Cd4ZnS4Te(11-20) surface (No. 160), thickness t = 6.2 Å by PBEsol → surface energy σ 0.34 J/m²
RbK2OsO4(100) surface (No. 119), thickness t = 12.7 Å by MACE-MPA-0+D3(BJ) (machine-learned potential) → surface energy σ 0.73 J/m²
Pb3TeO4I2(010) surface (No. 38), thickness t = 5.7 Å by r2SCAN+rVV10 → surface energy σ 0.56 J/m²
Pt4NiAg(101) surface (No. 123), thickness t = 8.0 Å by HISS (remark: doubtful: it includes the strain energy of another functional's geometry) → surface energy σ 1.61 J/m²
In3Ga2Te5(110) surface (No. 139), thickness t = 6.1 Å by PET-OMAD-S (machine-learned potential) → surface energy σ 0.13 J/m²
WRuCu2Al6 (Amm2), (010) surface, 8.5 Å film by HSE06 (remark: doubtful: it includes the strain energy of another functional's geometry) → surface energy σ 1.44 J/m²
Pt8In(001) surface (No. 139), thickness t = 7.9 Å by HSE06 (remark: doubtful: it includes the strain energy of another functional's geometry) → surface energy σ 1.85 J/m²
ScRu4Sn6(001) surface (No. 121), thickness t = 14.6 Å by PBEsol → surface energy σ 1.62 J/m²
PdNiCuIn2(11-20) surface (No. 156), thickness t = 8.6 Å by r2SCAN → surface energy σ 1.09 J/m²
SrLa4Pt4(100) surface (No. 87), thickness t = 14.3 Å by HSE06 (remark: doubtful: it includes the strain energy of another functional's geometry) → surface energy σ 0.66 J/m²
BaSr2Ca3 (P4/mmm), (110) surface, 13.0 Å film by r2SCAN (remark: doubtful: the cells may differ in a second way, such as a distortion that only some of them made, so their differences needn't come from the stated change) → surface energy σ 0.38 J/m²
AlB2PAs2(100) surface (No. 44), thickness t = 7.0 Å by r2SCAN → surface energy σ 1.08 J/m²
HfTi2N2(010) surface (No. 71), thickness t = 4.1 Å by HSE06 (remark: doubtful: it includes the strain energy of another functional's geometry) → surface energy σ 2.03 J/m²
rutile tungsten(IV) oxide(101) surface (No. 136), thickness t = 9.4 Å by PBEsol → surface energy σ 1.27 J/m²
Rb4PtAs2 (R-3m), (11-20) surface, 14.5 Å film by PET-OMat-S (machine-learned potential) → surface energy σ 0.22 J/m²
ScHfRuCo(110) surface (No. 99), thickness t = 8.9 Å by MACE-MPA-0 (machine-learned potential) → surface energy σ 1.87 J/m²